First-principles data

wurtzite GaN (P63mc), O on N's site next to interstitial F, charge +1, spin 1/2, about C1 symmetry, nucleus: Ga with 4 N at 1.89 to 1.95 Å, 1.89 Å from the atom with the most spin by HSE06 (remark: this charge is never the stable one; the isotropic part lacks core polarization) -> ⁶⁹Ga isotropic hyperfine coupling -106 MHz, ⁶⁹Ga anisotropic hyperfine parameter b (A∥ = a + 2b) 2.12 MHz